When an m-Hf0.5Zr0.5O2 (110) slab in vacuum (P21/c, 3 cation layers) (Hf and Zr ordered on alternating planes, unpassivated) is calculated with PBEsol on r²SCAN+rVV10 geometries (remark: not checked against measurements; it may have no barrier to the lower form; only metastable), the surface energy (mean of both faces) is 1.80 J/m2, the energy relative to the bulk monoclinic (P21/c) phase is 1430.7 meV per cation and the magnitude of the difference between its faces' vacuum levels is 0.03 eV.

We ran HSE on ZrO2:Sc (Pca2₁, 12.5% cation-site substitution, 3.12% of O sites vacant for charge balance) (fully relaxed Zr28Sc4O62 supercell, one special quasi-random structure) (remark: not checked against measurements; the polar phase is strongly distorted) and found that its Hill bulk modulus is 195 GPa and its Hill shear modulus is 85 GPa.

We ran PBEsol on HSE06 geometries on a pair made of an interstitial fluorine atom and a zinc substitutional in diamond cubic Si (charge +1, spin 1, about Cs symmetry, nucleus: Si with 3 Si at 2.32 to 2.34 Å and 1 Zn at 2.44 Å, with the most spin) (remark: the ground state is unsure; not fully relaxed; sensitive to the k-mesh; the isotropic part lacks core polarization) and found that its isotropic ²⁹Si hyperfine coupling a is -14.9 MHz and its axial ²⁹Si hyperfine coupling b (A∥ = a + 2b) is -10.1 MHz.

We ran r²SCAN on shear displacement of 1/2[1-11] across the (110) slip plane in tetragonal MoSi2 (#139) (interplanar spacing at the slip plane 2.33 Å, 3% tensile strain normal to the slip plane, work against the constant normal stress included) (remark: not checked against measurements) and found that its unstable stacking fault energy (also relaxed sideways) is 1996 mJ/m² and its fraction of the slip at the energy's maximum (also relaxed sideways) is 0.27.

When the reaction O-ZrCl3* + NH3 → O-ZrCl2(NH2)* + HCl (co-reactant's ligand exchange; following O-H* + ZrCl4 → O-ZrCl3* + HCl; the grafted Zr is bonded to one O and one OH of the surface) on hydroxylated α-cristobalite SiO2(101) with 4.9 single silanols per nm² (1.63 nm² surface cell) is calculated with r²SCAN+rVV10, the length of the new Zr-N bond in the product is 2.01 Å.

When an O vacancy holding two H in amorphous Ga-Zn oxide (Ga:Zn = 1:1) (averaged over sites) is calculated with DD-PBE0 + transition-state theory with r²SCAN prefactors (remark: a learned potential made the glass; not checked against measurements), the log10 of the lowest-barrier hop's rate per second (charge 0, H moves among the metals, at 100 °C) is -0.5, the log10 of the lowest-barrier hop's rate per second (charge 0, H moves among the metals, at 250 °C) is 3.5 and the log10 of the lowest-barrier hop's rate per second (charge 0, H moves among the metals, at 400 °C) is 5.7.

When the gas-phase dissociation NbO(OMe)3 → Nb(OMe)3 + O is calculated with ωB97M-V//ωB97X-D3(BJ) (remark: not checked against measurements), the bond dissociation energy at 0 K is 7.50 eV.

When the gas-phase ion-pair formation e⁻ + SnCl3(StBu) → SnCl2(StBu)⁺ + Cl⁻ + e⁻ is calculated with r²SCAN-D4//ωB97X-D3(BJ) (remark: not checked against measurements), the thermochemical threshold energy at 0 K is 7.56 eV.

When an O vacancy in amorphous In-Ga oxide (In:Ga = 1:1) (180-atom sample no. 2, Fermi level at the conduction band minimum, against ½O2) is calculated with HSE (remark: a learned potential made the glass; not checked against measurements), the formation energy at the most stable site (charge 0) is 2.54 eV.

When wurtzite-type AlN with zinc substituted on 16.7% and silicon on 16.7% of the cation sites ((0001) layer biaxially strained by -3%, one quasi-random Al32Zn8Si8N48 structure, one polar domain) is calculated with GGA-PBEsol (remark: not checked against measurements), the elastic constant C11 is 411 GPa, the elastic constant C12 is 175 GPa, the elastic constant C13 is 115 GPa, the elastic constant C33 is 440 GPa and the elastic constant C44 is 90 GPa.

When a slab of hexagonal wurtzite Al0.67Sc0.33N(0001) in contact on both sides with the N-terminated surface of short-circuited WN(0001) electrodes (thickness 8 cation layers, zigzag-chain ordering of the minority cation, WN in the NiAs structure strained to the film's in-plane lattice, single domain, abrupt interfaces) is calculated with r²SCAN+rVV10 (remark: not checked against measurements), the lower principal strain of the electrode to fit the film (positive if tensile) is -0.3 % and the higher principal strain of the electrode to fit the film (positive if tensile) is 0.2 %.

When migration of the antimony interstitial in 4H-SiC (#186) (path: the lowest for long-range travel within one plane, charge +3) is calculated with GGA-PBEsol (remark: a rival form or path lies close; not checked against measurements), the lowest principal value of the saddle's elastic dipole less the ground state's orientation average (positive if it expands the crystal) is -3.1 eV, the middle principal value of the saddle's elastic dipole less the ground state's orientation average (positive if it expands the crystal) is -2.8 eV and the highest principal value of the saddle's elastic dipole less the ground state's orientation average (positive if it expands the crystal) is 13.4 eV.

When copper on the zirconium site in m-ZrO2 is calculated with HSE (remark: a further charge may be stable; this method missed its lab check), the lowest stable charge is -3 e.

We ran HSE06 on r²SCAN geometries on an O atom (bonded to 1 In, 1 Ga and 1 Zn; 1.74 Å from the defect) at interstitial H (charge -1; as a hydroxyl; nearest metals Ga at 2.4 Å, Zn at 2.5 Å, Zn at 2.6 Å, In at 2.7 Å and In at 2.8 Å) in amorphous InGaZnO4 generated with a cooling rate of 3 K/ps (remark: such values missed their lab check; a learned potential made the glass; metals trap two of the electrons, and in HSE06 such forms are almost never as stable as charge +1; includes a lasting rearrangement of the glass; the sign means little, as η is near 1) and found that its quadrupole coupling C_Q of ¹⁷O is -4.13 MHz.

We ran ωB97M-V/SMD//B3LYP-D4 on the solution-phase reaction Si(CH3)3(OSiH3) + H2O2 → Si(CH3)3(OOH) + SiH3(OH) (solvent: water) (purely implicit solvation in pure water, undissociated molecules at 1 M) (remark: checked against only a few measurements) and found that its Gibbs energy of reaction at 25 °C is 20.1 kJ/mol and its electronic energy of reaction is 23.0 kJ/mol.

We ran PBEsol on r²SCAN geometries on Li interstitial in a-TaN (initially placed in the largest voids and relaxed, averaged over sites) (remark: the same calculation in r2SCAN missed its lab check; a learned potential made the glass; the glass settled further at some sites; single hops understate the barrier to diffusion) and found that its barrier of the easiest single hop is 1.48 eV and its solution energy at the easiest hop's saddle (against bulk Li) is 0.67 eV.

We ran PBEsol on rescaled r²SCAN geometries on a freestanding 3.07 nm (111) film of cubic CoSi2 (#225) (30-atomic-layer slab, Si-terminated on both sides, unrelaxed spacing of 0.77 Å to the subsurface Co layer, ordered N adlayer of 8.2 atoms/nm² on the top surface) and found that its density of states at the Fermi level (per atom of the conductor) is 0.387 states/(eV atom).

We ran ωB97M-V//ωB97X-D3(BJ) on the gas-phase reaction Hf(CH3O)3Cp + cyclo[OSiH2OSiH2] → Hf(OSiH2OSiH2OCH3)(CH3O)2Cp (second reactant: a molecular model of a siloxane ring of two Si; surface modeled: silica) (remark: not checked against measurements) and found that its transition-state enthalpy at 298 K (relative to the separated reactants, singlet path, step 2 of 2) is -112.6 kJ/mol.

When polar orthorhombic (Pca21) Hf0.5Zr0.5O2 with Y on 3.12% of the cation sites and Ta on 3.12% of the cation sites (mechanically free, single SQS configuration Hf15Zr15YTaO64, uniform polarization flip, spacer layers turn polar and polar layers turn into spacers) is calculated with r²SCAN (remark: the same calculation in r2SCAN+rVV10 missed its lab check; another path to the same state is lower; real films switch at far lower fields), the intrinsic coercive field from the path's steepest slope (forward) is 11.8 MV/cm and the intrinsic coercive field from the path's steepest slope (backward) is 12.7 MV/cm.

We ran HSE on interstitial hydrogen near the Si(001)/SiO2 interface (model 2) (0.4 Å into the Si from interface 2, bonded to 2 Si at charge +1, bonded to 1 Si at charge -1, Fermi level at the VBM of Si, against H2 molecules) (remark: one site in one model; not checked against measurements) and found that its formation energy (charge 0) is 1.23 eV and its formation energy (charge -1) is 2.02 eV.

We ran r²SCAN on ordinary oxygen site in the vicinity of the interface of amorphous HfO2 on amorphous InGaZnO4 (2.0 Å into the amorphous InGaZnO4 from interface 2, total charge +1, reaction: O-H → H on another O, sought towards the channel's middle) (remark: one path at one site in one model; may include a change elsewhere in the stack; more than one step, with one saddle converged; not checked against measurements) and found that its forward barrier is 0.92 eV and its reverse barrier is 1.36 eV.

When the gas-phase reaction InH3(OH2) → InH3 + H2O is calculated with r²SCAN-D4//PBE0-D3(BJ) (remark: this method missed its lab check), the bond dissociation enthalpy at 298 K is 47.9 kJ/mol.

We ran transition-state theory on optB88-vdW//r²SCAN+rVV10 on the reaction O-H* + HfCp2Me2 → O-Hf(C5H5)Me2* + CpH (HfCp2Me2 = bis(cyclopentadienyl)dimethylhafnium) on non-crystalline Ta2O5 with 4.7 surface OH groups per square nanometer (1.27 nm² supercell, gas pressure 10 Pa) (remark: r2SCAN+rVV10 missed its lab check on sticking probabilities; one patch of a glass that a learned potential made; the slab has a lower form; with estimated vibrations) and found that its log10 of the net rate per site in s⁻¹, ignoring competing reactions (150 °C) is -3.4, its log10 of the net rate per site in s⁻¹, ignoring competing reactions (250 °C) is -1.9, its log10 of the net rate per site in s⁻¹, ignoring competing reactions (350 °C) is -2.0 and its log10 of the net rate per site in s⁻¹, ignoring competing reactions (450 °C) is -2.0.

We ran r²SCAN on a Zn atom (bonded to 4 O; 3.75 Å from the defect) at an O vacancy (charge 0; the missing O was bonded to 1 Ga and 2 Zn; nearest metals Zn at 1.4 Å, Ga at 1.5 Å, Zn at 2.2 Å, Ga at 3.2 Å and Ga at 3.5 Å) in amorphous Ga-Zn oxide (Ga:Zn = 1:2) (remark: not checked against measurements; a learned potential made the glass; with the core hole its sign may differ) and found that its initial-state Zn 1s binding-energy shift (relative to its element's mean in the defect-free film) is -0.36 eV and its initial-state Zn 1s binding-energy shift (relative to the same atom without the defect) is -0.14 eV.